DFT results

additional Sc atom in organosilicate glass (SiCOH) containing one CH3 group for every three Si, Fermi energy at midgap / HSE06 on r2SCAN geometries (remark: not checked against measurements; the glass is a bond-switching model; a higher charge may be more stable) / energetically favored charge state 1 e
HNMe2 adsorbed on α-cristobalite SiO2(101) with 4.9 NH2 per nm², coverage 0.61 per nm², intact / HSE06-D3//r2SCAN+rVV10 (remark: not checked against measurements; the surface is metastable, as it has a lower form) / binding energy to the surface (negative if bound) -0.56 eV
inward migration of N at the Si-terminated t-WSi<sub>2</sub>(112) surface, most weakly bound atom of a 9.7 atoms/nm² N adlayer (8 per cell), the rest remaining adsorbed, from its most stable subsurface site within 2.15 Å of the surface to its most stable site at a depth of 2.15–4.3 Å / rev-vdW-DF2 + harmonic transition-state theory (remark: not checked against measurements; the layer reconstructs the surface, and other reconstructions may be lower) / base-10 logarithm of the rate constant in s⁻¹ at 200 °C -19.2 / base-10 logarithm of the rate constant in s⁻¹ at 300 °C -13.5 / base-10 logarithm of the rate constant in s⁻¹ at 400 °C -9.6
amorphous mixed oxide of indium, gallium and zinc in the atomic proportions 1:4:1, O atom (bonded to 3 Ga at 1.87 to 2.03 Å), sample 4, generated by quenching, no defect introduced / r²SCAN (remark: such values missed their lab check; a learned potential made the glass) / C_Q (e²qQ/h) of ¹⁷O 5.60 MHz / EFG tensor asymmetry 0.61
amorphous mixed oxide of indium, gallium and zinc in the atomic proportions 1:3:6, H atom (neighbours Zn at 1.59 Å (which has 3 O), Zn at 1.73 Å (4 O), Ga at 2.13 Å (3 O); nearest O at 2.43 and 2.59 Å) at an O vacancy with one H 2.3 Å away (charge 0; as H on metal; the missing O was bonded to 1 Ga and 2 Zn; the metals nearest to the vacant site are Ga at 1.7 Å, Zn at 1.8 Å, Zn at 2.2 Å, Zn at 2.6 Å and Ga at 3.2 Å) / LAK on r2SCAN geometries (remark: not checked against measurements; a learned potential made the glass; this form is never the stable one in HSE06) / one-third of the trace of the ¹H hyperfine tensor 203 MHz / ¹H A-tensor principal value (smallest by absolute value) 199 MHz / intermediate-magnitude principal value of the ¹H hyperfine tensor 201 MHz / strongest principal hyperfine coupling to the hydrogen-1 nucleus 210 MHz
RuO3(OH) adsorbed on Al/Ru-terminated RuAl(110) / RPBE//rev-vdW-DF2 (remark: the same calculation in rev-vdW-DF2 missed its lab check) / formation energy, ΔE<sub>form</sub>, using solid Ru, H<sub>2</sub>O gas and H<sub>2</sub> gas as references 1.63 eV
ordered Mg<sub>0.125</sub>Zn<sub>0.875</sub>Se (space group F-43m, no. 216), substitutional H impurity at the Se site, ordered-alloy host, Wyckoff position 16e, coordinated by 3 Zn and 1 Mg (mean bond length 2.47 Å) / DD-RSH-CAM (remark: this method missed its lab check) / transition level (−/+) above E<sub>v</sub> 2.47 eV / transition level (−/+) below E<sub>c</sub> 0.73 eV
amorphous InZnO_x (In/Zn = 1/1), Zn atom (neighbours O at 1.92, 1.95 and 1.99 Å; H at 1.62 Å; nearest metal Zn at 2.92 Å; 1.62 Å from the defect) at an O vacancy holding two H (charge 0; as two H on metals; the missing O was bonded to 3 In and 1 Zn; nearest metals Zn at 1.9 Å, In at 2.1 Å, In at 2.2 Å, In at 2.8 Å and In at 3.0 Å) / LAK on r2SCAN geometries (remark: such values missed their lab check; a learned potential made the glass) / QCC C_Q for Zn-67 -20.6 MHz / EFG tensor asymmetry 0.49
otherwise H-covered Ge(110), reaction Br* + H* → HBr(g) (recombinative desorption) at two top atoms that face each other across a trough (Ge-Br and Ge-H), 1.36 nm² cell / rev-vdW-DF2//r2SCAN+rVV10 (remark: not checked against measurements) / net reaction energy to the desorbed, separated products 2.33 eV / surface reaction energy excluding product desorption 2.04 eV / product desorption energy 0.29 eV
low-density non-crystalline InGaZnO<sub>4</sub> (mass density 4.75 g/cm³), O atom (of a hydroxyl; neighbours Ga at 1.81 Å (which has 4 O), Zn at 1.98 Å (4 O); H at 0.966 Å; 0.97 Å from the defect) at interstitial H (charge +1; as a hydroxyl; nearest metals Ga at 2.4 Å, Zn at 2.6 Å, Ga at 3.2 Å, In at 3.2 Å and Ga at 3.4 Å), 1 eV line broadening, absolute energy scale set by the measured peak of ZnO / r2SCAN with half a core hole (remark: not checked against measurements; a learned potential made the glass; includes a lasting rearrangement of the glass) / oxygen K-edge photoabsorption cross section at peak 1 of 2 1.59 Mb / peak absorption cross section at the oxygen K edge (2nd peak out of 2) 0.45 Mb
breakdown of CCHCH<sub>2</sub>CCCHCHC* into CCH<sub>2</sub>CHC* and CCHCHC* on an Rh(211) surface carrying a preadsorbed O layer of 5.6 atoms per nm², 1.07 nm² surface supercell / r2SCAN+rVV10//rev-vdW-DF2 (remark: the same calculation in rev-vdW-DF2 missed its lab check on clean surfaces' barriers; the surface itself rearranges; the layer rearranges into a higher form than its reference, and a lower one may exist; the barrier may be too high, as the path starts above the reactants' lowest state; the saddle has no imaginary mode on a rigid slab; the search may have missed a lower arrangement of the layer; the slab's lower magnetic state isn't used) / activation energy (E<sub>a</sub>) relative to the adsorbed reactant state 1.53 eV
amorphous InZnO_x (In/Zn = 1/5), O atom (bonded to 1 In and 3 Zn; 2.84 Å from the defect) at interstitial H (charge -1; as a hydroxyl; nearest metals Zn at 2.3 Å, Zn at 2.3 Å, Zn at 2.6 Å, In at 2.6 Å and In at 2.6 Å) / r²SCAN (remark: not checked against measurements; a learned potential made the glass; metals trap two of the electrons, and in HSE06 such forms are almost never as stable as charge +1; without the cell's charged background, about 0.2 eV higher per unit of positive charge; with the core hole its sign may differ) / ΔE<sub>B</sub>(O 1s, initial state) with respect to the pristine-film O average 0.29 eV / initial-state contribution to the O 1s binding energy shift, referenced to the same atom with no defect present 0.28 eV
reaction Cu(P(CH3)3)Cp(g) + Al(CH3)3(g) → Cu(s) + Al(CH3)2Cp(g) + P(CH3)3(g) + 1/2 C2H4(g) + 1/2 H2(g) / optB88-vdW//rev-vdW-DF2 (remark: this method missed its lab check, putting depositions too far uphill) / reaction energy without zero-point or thermal corrections -0.18 eV / reaction Gibbs energy at 200 °C with all gaseous species at partial pressures of 1 bar -0.76 eV / reaction Gibbs energy at 300 °C with all gaseous species at partial pressures of 1 bar -0.86 eV / reaction Gibbs energy at 400 °C with all gaseous species at partial pressures of 1 bar -0.96 eV
vapor-phase reaction of the amidinate Ir(Me-amd)(CO)<sub>2</sub> with HI yielding IrH(Me-amd)I(CO)<sub>2</sub>, Me-amd: N,N'-dimethylacetamidinate / PW6B95-D3(BJ)//ωB97X-D3(BJ) (remark: the same calculation in ωB97M-V missed its lab check on activation energies) / Δ‡H at 298 K (singlet PES, referenced to separated reactants) -6.9 kJ mol⁻¹
GaN, F interstitial paired with a substitutional Mn impurity at the Ga site, most stable configuration of each charge state / HSE06 (remark: not checked against measurements) / ΔE<sub>f</sub> (q = -1, E<sub>F</sub> = E<sub>VBM</sub>) at a hydrostatic volume change ΔV/V<sub>0</sub> = -1.5% 172 meV / ΔE<sub>f</sub> (q = -1, E<sub>F</sub> = E<sub>VBM</sub>) at a hydrostatic volume change ΔV/V<sub>0</sub> = +1.5% -167 meV / formation energy at -2% (001) biaxial strain relative to the unstrained crystal, charge state -1, Fermi level at the valence band maximum 249 meV / formation energy at +2% (001) biaxial strain relative to the unstrained crystal, charge state -1, Fermi level at the valence band maximum -398 meV / ΔE<sub>form</sub> (-1% strain, uniaxial stress ∥ [100], q = -1, E<sub>F</sub> at VBM, most stable orientation) -3 meV / ΔE<sub>form</sub> (+1% strain, uniaxial stress ∥ [100], q = -1, E<sub>F</sub> at VBM, most stable orientation) -97 meV
TiSi2 (space group Fddd), Rh migration by the vacancy mechanism, starting from Rh on Si's site and a vacancy of Si, whose lowest pair has Rh moved to Ti's site, axes a < b < c / RPBE on r2SCAN geometries (remark: the same calculation in r2SCAN missed its lab check) / E<sub>a</sub> for diffusion at constant c<sub>v</sub> 0.21 eV